| Formula | Symmetry | Case | experimental value | Functional | Remark | Surface energy σ [J m-2] |
|---|---|---|---|---|---|---|
| YPtAg | Cmcm | (010) surface, 9.5 Å film | - | BEEF-vdW | doubtful: it includes the strain energy of another functional's geometry | 1.51 |
| Ba<sub>4</sub>TeI<sub>4</sub>(0 1 0) slab | #12 | 9.7 Å film | - | HSEsol | doubtful: it includes the strain energy of another functional's geometry | 0.37 |
| Hf<sub>2</sub>GaC(11-20) slab | #166 | 4.9 Å film | - | r2SCAN meta-GGA | - | 2.52 |
| LaAu<sub>2</sub>ZnAl<sub>2</sub>(11-20) slab | #164 | 8.8 Å film | - | GGA-PBEsol | - | 1.15 |
| SrRhO<sub>6</sub>I(11-20) slab | #149 | 5.2 Å film | - | HISS+SOC | doubtful: it includes the strain energy of another functional's geometry | 1.24 |
| Heusler NbCo2Al | Fm-3m | (110) surface, 4.2 Å film | - | r2SCAN meta-GGA | doubtful: it includes the strain energy of another functional's geometry | 2.54 |
| Cs<sub>2</sub>Li<sub>3</sub>At<sub>5</sub>(0 1 0) slab | #12 | 9.6 Å film | - | r2SCAN meta-GGA | - | 0.12 |
| Pd<sub>4</sub>Au<sub>3</sub>Sn<sub>2</sub>(0 0 1) slab | #12 | 8.4 Å film | - | PET-OMAD-S (machine-learned potential) | - | 1.28 |
| Nb<sub>3</sub>V<sub>4</sub>Sn<sub>2</sub>(11-20) slab | #164 | 6.7 Å film | - | HSE06 hybrid DFT | doubtful: it includes the strain energy of another functional's geometry | 2.11 |
| Mn3Al2B2 | Cmmm | (100) surface, 4.3 Å film | - | PET-OMat-S (machine-learned potential) | - | 2.60 |
| Sc<sub>2</sub>Ni<sub>3</sub>Si(10-10) slab | #194 | 12.8 Å film | - | r2SCAN meta-GGA | - | 1.99 |
| Ti<sub>3</sub>Bi(1 0 0) slab | #140 | 10.7 Å film | - | r2SCAN meta-GGA | - | 1.17 |
| Co<sub>3</sub>Pt<sub>5</sub>(1 1 0) slab | #123 | 7.6 Å film | - | HSE06 hybrid DFT | doubtful: it includes the strain energy of another functional's geometry | 1.99 |
| Cs<sub>2</sub>AuCuSe<sub>2</sub>(0 1 0) slab | #12 | 10.8 Å film | - | GGA-PBEsol | - | 0.25 |
| Ru2AlP | Cmcm | (100) surface, 6.1 Å film | - | r²SCAN+rVV10 | - | 2.41 |
| Ir<sub>8</sub>Ni(1 1 0) slab | #139 | 11.4 Å film | - | SevenNet-0 (machine-learned potential) | - | 2.49 |
| Y3N2 | R-3m | (11-20) surface, 3.5 Å film | - | r²SCAN+SOC | doubtful: it includes the strain energy of another functional's geometry | 1.01 |
| La<sub>2</sub>PdAl<sub>6</sub>(10-10) slab | #164 | 21.0 Å film | - | HSE06 hybrid DFT | doubtful: it includes the strain energy of another functional's geometry | 0.99 |
| YB2C | Pbam | (100) surface, 10.0 Å film | - | HSE06 hybrid DFT | doubtful: it includes the strain energy of another functional's geometry | 2.56 |
| LuTlS<sub>2</sub>(11-20) slab | #166 | 5.8 Å film | - | r2SCAN meta-GGA | - | 0.85 |
| AgCu3Au4Sn4 | C2/m | (010) surface, 19.6 Å film | - | GGA-PBEsol | - | 0.86 |
| Hf<sub>2</sub>CuGa<sub>2</sub>(1 0 0) slab | #127 | 9.5 Å film | - | r2SCAN meta-GGA | - | 2.06 |
| RuRh<sub>2</sub>Co(11-20) slab | #166 | 7.9 Å film | - | MACE-MPA-0 (machine-learned potential) | - | 2.42 |
| MgNbCo<sub>2</sub>(1 1 0) slab | #225 | 10.6 Å film | - | r2SCAN meta-GGA | - | 2.14 |
| VTe<sub>4</sub>(1 0 0) slab | #124 | 19.1 Å film | - | DFT-LDA | doubtful: it includes the strain energy of another functional's geometry | 0.21 |
| Ga<sub>3</sub>Al<sub>2</sub>As<sub>4</sub>Sb(0 1 0) slab | #8 | 4.1 Å film | - | PET-OMAD-S (machine-learned potential) | - | 0.57 |
| K<sub>2</sub>CuNbSe<sub>4</sub>(1 0 0) slab | #70 | 5.7 Å film | - | GGA-PBEsol | - | 0.91 |
| Pd(0001) slab | #166 | 6.8 Å film | Pd (fcc, Fm-3m): mean surface energy 2.1 J/m² | WC | doubtful: it includes the strain energy of another functional's geometry | 1.62 |
| InAl<sub>2</sub>Sb<sub>3</sub>(0 1 0) slab | #9 | 13.3 Å film | - | MACE-MPA-0 (machine-learned potential) | - | 0.47 |
| NiCu<sub>3</sub>Al<sub>6</sub>(11-20) slab | #156 | 4.1 Å film | - | r2SCAN meta-GGA | - | 1.34 |
| IrRh<sub>2</sub>Al<sub>3</sub>(1 1 0) slab | #123 | 8.4 Å film | - | r²SCAN+SOC | doubtful: it includes the strain energy of another functional's geometry | 2.07 |
| PtAl<sub>4</sub>Ge(1 0 1) slab | #123 | 10.3 Å film | - | r²SCAN+SOC | doubtful: it includes the strain energy of another functional's geometry | 0.98 |